DFT results

compound & system & theory & remark & segregation energy E_seg, referenced to the lowest-energy site in bulk Mo (negative means segregation is favorable) [eV] \\
\hline
O interstitial at the asymmetric Σ75 (3 -4 0)/(2 -11 10) grain boundary in bcc Mo (52.2°) & site no. 11 of 142 in order of increasing energy from a machine-learning potential, 0.67 solutes per nm² & RPBE & not checked against measurements & -2.11 \\